DFT results

According to DFT-r2SCAN, tetragonal Y3Si6N11 [P4bm, #100] has an electrons per atom (filled shells, Y 4d) of 1.3, a band centre from the valence band top (filled shells, Y 4d) of -2.68 eV, an electrons per atom (filled shells, Si 3p) of 1.1, a band centre from the valence band top (filled shells, Si 3p) of -4.94 eV, an electrons per atom (filled shells, N 2p) of 4.5 and a band centre from the valence band top (filled shells, N 2p) of -3.17 eV.
According to DFT-r2SCAN, monoclinic KAcN4H8 [C2/c, #15] has a theoretical least direct gap with spin-orbit coupling of 2.86 eV.
At the r2SCAN+rVV10 shifted to the HSE06 gap level, monoclinic C10H17N5O5 [P21, #4] shows a refractive index at 589 nm (at 32° from c) of 1.63, a refractive index at 589 nm (along b) of 1.67 and a refractive index at 589 nm (at 15° from a) of 1.68.
At the DFT-r2SCAN level, monoclinic Ga4Nb3Hf2 [P21/c, #14] shows a states at the Fermi level per eV per atom of its element (Hf 5d) of 0.72, a states at the Fermi level per eV per atom of its element (Nb 4d) of 0.88, a states at the Fermi level per eV per atom of its element (Ga 4s) of 0.010 and a states at the Fermi level per eV per atom of its element (Ga 4p) of 0.14.
At the r2SCAN+rVV10 level, monoclinic ordered PtSe0.5S1.5 [C2/m, #12] shows an electron mass within layers of 0.48 m_e, an electron density of states mass of 1.8 m_e, an effective density of conduction states at 300 K of 6.1e+19 per cm³, a distance to the next conduction band of 0.27 eV, a hole mass of 1.4 m_e and a hole mass within layers of 1.2 m_e.
At the r2SCAN+rVV10 level, trigonal Ni3CaBa [P3m1, #156] shows an absorption of a small sphere in water (400 to 700 nm) of 26 μm²/μm³ and an absorption of a small sphere in water (700 to 1350 nm) of 7.5 μm²/μm³.
According to DFT-r2SCAN, Cr23C6-type Fe23B6 [Fm-3m] has a magnetic moment of 1.98 μB/atom.
According to DFT-r2SCAN, orthorhombic Pd3IrBa8 [C222, #21] has a theoretical band gap of 0.00 eV.
According to r2SCAN+U, SrZnNiF6 [P-31c] has an electron density of states mass of 0.92 m_e, an effective density of conduction states at 300 K of 2.2e+19 per cm³, a distance to the next conduction band of its spin of 0.10 eV, a distance to the conduction bottom of the other spin of 0.08 eV, a hole mass of 39 m_e and a hole density of states mass of 28 m_e.
At the DFT-r2SCAN level, rhombohedral AlMg2SbO6 [R3, #146] shows an electron effective mass of 0.43 m_e.
According to DFT-r2SCAN, tetragonal Au2Ho5Sb [I4/mcm, #140] has a plasma frequency of 2.26 eV, a rms Fermi velocity of 2.57 ×10⁵ m/s, a resistivity times mean free path of 26.8 ×10⁻¹⁶ Ω m², a lowest plasma frequency of 2.04 eV, a highest plasma frequency of 2.64 eV and a resistivity times mean free path along best axis of 21.2 ×10⁻¹⁶ Ω m².
At the DFT-r2SCAN level, monoclinic NpCr2Na3Se6 [C2/m, #12] shows a nearest neighbours (Cr–Se) of 2.61 Å, a nearest neighbours (Na–Se) of 2.85 Å and a nearest neighbours (Np–Se) of 2.87 Å.
At the DFT-r2SCAN level, orthorhombic BiOF [Pbcm, #57] shows a gap slope with pressure of 53.3 meV/GPa, a theoretical gap slope with log volume of -3.20 eV, a theoretical least direct gap slope with log volume of -3.20 eV and a hydrostatic bulk modulus of 60.2 GPa.
According to DFT-r2SCAN, orthorhombic AgY4S2 [Cmcm, #63] (remark: metallic, and in good metals electrons carry most of the heat) has a bulk over shear modulus of 1.91, a longitudinal sound speed of 5.04 km/s, a transverse sound speed of 2.80 km/s, a mean sound speed of 3.11 km/s, a Debye temperature of 319 K and a minimum lattice thermal conductivity of 0.70 W/(m K).
According to DFT-r2SCAN, monoclinic Hg2Na3F8 [C2/m, #12] has an electrons per atom (filled shells, Hg 5d) of 9.7, a band centre from the Fermi level (filled shells, Hg 5d) of -4.45 eV, an electrons per atom (filled shells, F 2p) of 5.7 and a band centre from the Fermi level (filled shells, F 2p) of -2.32 eV.
According to r2SCAN+U+rVV10, Cs4Mn3SnCl12 [Im-3m] has a distance to the next valence band of its spin of 0.72 eV.